crystal & system & method & onsite force constant Φii of the antimony atom along any direction [eV/Å²] \\
\hline
zinc-blende GaP & Sb substituting for P, neutral & GGA-PBEsol & 12.2 \\